DFT results

Formula; Space group; System; Theory; Result
Ni3Cu3Sn2; Pm; -3% biaxial strain in the (001) plane; DFT-PBE; "longest distance from Sn to its first shell of neighbours 2.851 Å; strain normal to the (001) plane 4.155 %"
Au3Cu3Sn2; Amm2; +3% uniaxial strain along [100]; DFT-PBEsol; "longest distance from Sn to its first shell of neighbours 3.053 Å; mean transverse strain -1.488 %"